First-principles data

1. wurtzite zinc(II) oxide (P63mc), Li(Zn)-Cu(Zn) pair, charge -1, spin 1/2, about Cs symmetry, nucleus: Zn with 4 O at 1.97 to 1.98 Å, 3.25 Å from the atom with the most spin, mean of 2 alike: DFT-HSE06 (remark: the isotropic part lacks core polarization) smallest-magnitude principal value of the ⁶⁷Zn hyperfine tensor 0.44 MHz, ⁶⁷Zn HFC tensor eigenvalue of intermediate magnitude 0.77 MHz, ⁶⁷Zn A-tensor principal value (largest by magnitude) 1.52 MHz